Simulation summary

1. Gd7ScMo6O30 [R-3], temperature: 300: HSE06 hybrid DFT proportion of heat-carrying phonon scattering due to 4-phonon interactions at 300 K (Peierls-Boltzmann equation, HSE06 hybrid functional) 11.8 %, phonon mean free path at 50% cumulative lattice thermal conductivity at 300 K (BTE, HSE06) 8.3 nm
2. calcite-type vanadium(III) borate, temperature: 300: HSE06 hybrid DFT proportion of heat-carrying phonon scattering due to 4-phonon interactions at 300 K (Peierls-Boltzmann equation, HSE06 hybrid functional) 3.2 %, phonon mean free path at 50% cumulative lattice thermal conductivity at 300 K (BTE, HSE06) 45.2 nm, ΔκL/κL from natural to isotopically pure composition (HSE06, 300 K) 0.9 %
3. FeSn2SbO8 [Cmmm], temperature: 300: HSE06 hybrid DFT proportion of heat-carrying phonon scattering due to 4-phonon interactions at 300 K (Peierls-Boltzmann equation, HSE06 hybrid functional) 3.2 %, phonon mean free path at 50% cumulative lattice thermal conductivity at 300 K (BTE, HSE06) 76.1 nm
4. GdCuO2 [P6_3/mmc], temperature: 300: HSE06 hybrid DFT proportion of heat-carrying phonon scattering due to 4-phonon interactions at 300 K (Peierls-Boltzmann equation, HSE06 hybrid functional) 9.3 %, phonon mean free path at 50% cumulative lattice thermal conductivity at 300 K (BTE, HSE06) 158.9 nm
5. CaCuPt2O6 [Cmmm], temperature: 300: HSE06 hybrid DFT proportion of heat-carrying phonon scattering due to 4-phonon interactions at 300 K (Peierls-Boltzmann equation, HSE06 hybrid functional) 4.7 %, phonon mean free path at 50% cumulative lattice thermal conductivity at 300 K (BTE, HSE06) 144.4 nm
6. alpha-VO(SO4) [P4/n], temperature: 300: HSE06 hybrid DFT proportion of heat-carrying phonon scattering due to 4-phonon interactions at 300 K (Peierls-Boltzmann equation, HSE06 hybrid functional) 15.6 %, phonon mean free path at 50% cumulative lattice thermal conductivity at 300 K (BTE, HSE06) 29.2 nm
7. CuPtF6 [P-1], temperature: 300: HSE06 hybrid DFT proportion of heat-carrying phonon scattering due to 4-phonon interactions at 300 K (Peierls-Boltzmann equation, HSE06 hybrid functional) 10.7 %, phonon mean free path at 50% cumulative lattice thermal conductivity at 300 K (BTE, HSE06) 8.6 nm
8. BiNiO4 [I4_1md], temperature: 300: HSE06 hybrid DFT proportion of heat-carrying phonon scattering due to 4-phonon interactions at 300 K (Peierls-Boltzmann equation, HSE06 hybrid functional) 7.1 %, phonon mean free path at 50% cumulative lattice thermal conductivity at 300 K (BTE, HSE06) 40.9 nm
9. Ba6Gd2Te3O18 [P-3], temperature: 300: HSE06 hybrid DFT proportion of heat-carrying phonon scattering due to 4-phonon interactions at 300 K (Peierls-Boltzmann equation, HSE06 hybrid functional) 17.0 %, phonon mean free path at 50% cumulative lattice thermal conductivity at 300 K (BTE, HSE06) 5.2 nm
10. Mg4VO5 [I4/mmm], temperature: 300: HSE06 hybrid DFT proportion of heat-carrying phonon scattering due to 4-phonon interactions at 300 K (Peierls-Boltzmann equation, HSE06 hybrid functional) 7.9 %, phonon mean free path at 50% cumulative lattice thermal conductivity at 300 K (BTE, HSE06) 33.6 nm, ΔκL/κL from natural to isotopically pure composition (HSE06, 300 K) 5.2 %
11. Mg6Ni3Mn2O12 [C2], temperature: 300: HSE06 hybrid DFT proportion of heat-carrying phonon scattering due to 4-phonon interactions at 300 K (Peierls-Boltzmann equation, HSE06 hybrid functional) 3.4 %, phonon mean free path at 50% cumulative lattice thermal conductivity at 300 K (BTE, HSE06) 50.7 nm
12. Ti2O3 [Immm], temperature: 300: HSE06 hybrid DFT proportion of heat-carrying phonon scattering due to 4-phonon interactions at 300 K (Peierls-Boltzmann equation, HSE06 hybrid functional) 8.8 %, phonon mean free path at 50% cumulative lattice thermal conductivity at 300 K (BTE, HSE06) 41.2 nm, ΔκL/κL from natural to isotopically pure composition (HSE06, 300 K) 1.0 %